Computed values

[HSE06 hybrid DFT] N on Si's site near the interface of SiO2 on Si(001), 2.9 Å into the Si from interface 2, at a site bonded to 4 Si (remark: one site in one model; this method missed its lab check): transition level above valence band of amorphous SiO2 (0/-1) = 4.72 eV, transition level below conduction band of amorphous SiO2 (0/-1) = 2.75 eV
[RPBE] lone Co adatom on the Ni-alloyed Cu(111) surface, with Ni in 25% of top-layer sites (remark: the same calculation in r2SCAN+rVV10 missed its lab check on metal adatoms; the added element's arrangement is assumed): adsorption energy from the free atom (negative if bound) = -2.625 eV
[r2SCAN meta-GGA] SiO2 on Si0.75Ge0.25(001) strained to Si, Si dangling bond (backed by two Si and one Ge, a centre of the Pb family) with As in place of the Si near the interface, 0.9 Å into the Si0.75Ge0.25 from interface 1 (remark: one site in one model; not checked against measurements): passivation reaction energy (negative if exothermic) exchanging atoms with grey As and Si (Fermi level at mid-gap of Si0.75Ge0.25) = -1.46 eV
[r²SCAN with HSE06 band edges] luzonite AlGa3As4, indium replacing gallium, an ordered alloy, with the pure elements as reservoirs (remark: not checked against measurements): formation energy with Fermi level in mid gap = 0.28 eV, most stable charge with Fermi level in mid gap = 0.00 e
[PW6B95-D3(BJ)//ωB97X-D3(BJ)] the gas-phase ligand exchange SiF3CH2CH3 + Zn(C2H5)2 → SiF2(CH2CH3)2 + Zn(C2H5)F (remark: not checked against measurements): reaction enthalpy at 298 K = 31.5 kJ/mol
[rev-vdW-DF2 on r²SCAN+rVV10 geometries] one H2S molecule on free-standing graphene with a six-atom pore (one ring), in its physisorption well (remark: the molecule can also react with the sheet): size of the largest atomic moment that opposes the main one (in its PAW sphere) = 0.51 μB, size of the largest atomic moment (in its PAW sphere) = 0.51 μB
[ωB97M-V/SMD//B3LYP-D4 with 12 explicit outer waters] aqueous half-reaction [TeO2(OH)4]²⁻ + 2 H⁺ + 2 e⁻ → [TeO3]²⁻ + 3 H2O (remark: the method's mean absolute error on like measurements is 0.19 V): standard reduction potential vs SHE = 0.94 V
[transition-state theory on r²SCAN+rVV10] Hf2Si2O5N2 glass, one He atom (remark: not checked against measurements; a learned potential made the glass; uncertain by an order of magnitude or more; a real film may be far more permeable): log10 of the permeability in mol/(m s Pa) (dilute gas, 25 °C, median over 5 cells) = -28.4, log10 of the permeability in mol/(m s Pa) (dilute gas, 200 °C, median over 5 cells) = -22.8, log10 of the permeability in mol/(m s Pa) (dilute gas, 400 °C, median over 5 cells) = -20.0, log10 of the permeability in mol/(m s Pa) (dilute gas, 900 °C, median over 5 cells) = -17.2
[binary-encounter-Bethe (BEB) theory on G0W0 levels//ωB97X-D3(BJ)] gaseous Mo(C4H6), name: (butadiene)molybdenum (remark: not checked against measurements; a ground state's spin is unsure): electron-impact ionization rate coefficient (Maxwellian electrons, kT = 2 eV) = 2.9e-15 m³/s, electron-impact ionization rate coefficient (Maxwellian electrons, kT = 3 eV) = 1.3e-14 m³/s, electron-impact ionization rate coefficient (Maxwellian electrons, kT = 5 eV) = 5.2e-14 m³/s, electron-impact ionization rate coefficient (Maxwellian electrons, kT = 10 eV) = 1.9e-13 m³/s
[rev-vdW-DF2 on r²SCAN+rVV10 geometries] amorphous SiO2 of ordinary density, built by bond switching, one HCl molecule, at one cell's bottleneck, centred 2.49 Å from the nearest atom of the undisturbed glass, closest contact H to O 2.55 Å (remark: not checked against measurements; the glass is a bond-switching model; the gas only turns or shifts at the saddle; the top is approximate, as no saddle converged): barrier to permeation (highest point of the easiest path through the glass, relative to the free gas) = 0.49 eV, barrier to diffusion (highest point of the easiest path through the glass, relative to the lowest site) = 0.90 eV
[r²SCAN ΔSCF on r²SCAN+rVV10 geometries] clean Ir(111) surface, Cl atom (in Cl3Mo; bonded to Mo, and to Ir of the surface; one of 2 alike) of the adsorbed product of the step MoCl4* → MoCl3* + Cl* (earlier: MoCl5 dissociates at its bond to Cl), coverage 0.98 per nm² (remark: not checked against measurements; the product may have lower forms): core-level Cl 2p3/2 binding-energy shift (relative to Cl bonded to H in gaseous HCl, after adding the adsorbate-free surface's work function) = -3.45 eV, initial-state part of the Cl 2p3/2 shift (relative to Cl bonded to H in gaseous HCl, after adding the adsorbate-free surface's work function) = 1.02 eV, final-state (screening) part of the Cl 2p3/2 shift (relative to Cl bonded to H in gaseous HCl, after adding the adsorbate-free surface's work function) = -4.47 eV
[r2SCAN meta-GGA] a-InGaZnO (In:Ga:Zn = 1:1:2), O atom (bonded to 2 In and 2 Zn; 3.15 Å from the defect) at interstitial H (charge -1; as H on metal; nearest metals Ga at 1.7 Å, Zn at 1.8 Å, Zn at 2.3 Å, Ga at 2.4 Å and Ga at 3.5 Å) (remark: such values missed their lab check; a learned potential made the glass; usually not the lowest form at this charge): quadrupole coupling C_Q of ¹⁷O = -4.44 MHz, field-gradient asymmetry η = 0.52